| formula | symmetry | case | functional | remark | result |
|---|---|---|---|---|---|
| tetragonal KNbO$_3$ | - | - | HSE06 | - | calculated largest gap near E$_F$ 2.951 eV; calculated HOMO-LUMO energy gap ΔE$_{HL}$ 2.951 eV |
| Cr$_4$BC | Fdd2 | - | WC | - | N(E) within ~0.4 eV of E$_F$ 0.779 states/eV per atom |
| ordered MgSe$_{0.25}$Te$_{0.75}$ | R3m | (11$\bar{2}$0) facet, slab thickness = 11.2 Å | MS0 | doubtful: it includes the strain energy of another functional's geometry | surface energy 0.38 J m⁻² |
| Ga$_2$SeTe$_2$ | Cc | As$_\text{Se}$ defect, 1/6 substitution | r²SCAN | - | ΔE$_{sub}$ 1.50 eV |
| FeGeOS | P2$_1$2$_1$2$_1$ | (010) facet, slab thickness = 3.6 Å | r²SCAN | doubtful: it includes the strain energy of another functional's geometry | surface energy 0.45 J m⁻² |
| Sc-Pt-Zn compound ScPt$_2$Zn | I$\bar{4}$m2 | - | SevenNet-0 (machine-learned potential) | without LO-TO splitting | highest optical phonon frequency at Γ 178 cm-1 |
| titanium selenide Ti$_2$Se$_3$ | R$\bar{3}$c | (10$\bar{1}$1) facet, slab thickness = 7.8 Å | HSEsol | - | calculated minimum vertical band gap 0.634 eV |
| hafnium niobium germanide Hf$_2$NbGe | P4/mmm | (110) facet, slab thickness = 4.9 Å | GGA-PBEsol | - | surface energy 1.89 J m⁻² |